First-principles data

crystal, symmetry, system, theory, remark, result
monoclinic HfO2, P21/c, "Nb on Hf's site next to Si on Hf's site, charge -1, spin 1, about C1 symmetry, nucleus: Hf with 7 O at 2.04 to 2.27 Å, 3.3 Å from the atom with the most spin", DD-PBE0 on HSE06 geometries, -, local spin population from Voronoi analysis 0.004 electrons
hydroxylated (101) face of α-cristobalite SiO2 with 4.9 OH nm⁻² present as single silanols, -, "band of the rock of CH3 bonded to Si (mixed with the antisymmetric Si-C stretch of CH3 bonded to Si; the 3rd highest in wavenumber of 3 such; one mode per cell) at the reacting site after the step O-H* + SiMe3(OEt) → O-SiMe2(OEt)* + CH4, cell covering 1.6 square nanometres", rev-vdW-DF2, not checked against measurements; the product may have lower forms, per-cell infrared absorption intensity for light polarized normal to the surface 0.1 km/mol